First-principles data

With HSE06 on r2SCAN geometries, we obtain for an O atom (bonded to 3 In and 1 Ga; 2.85 Å from the defect) at interstitial H (charge -1; as a hydroxyl; nearest metals Ga at 2.6 Å, Zn at 2.6 Å, Zn at 2.8 Å, In at 2.9 Å and In at 3.1 Å) in am-InGaZnO4 (remark: such values missed their lab check; a learned potential made the glass; metals trap two of the electrons, and in HSE06 such forms are almost never as stable as charge +1) a ¹⁷O quadrupolar coupling constant C_Q of 2.76 MHz.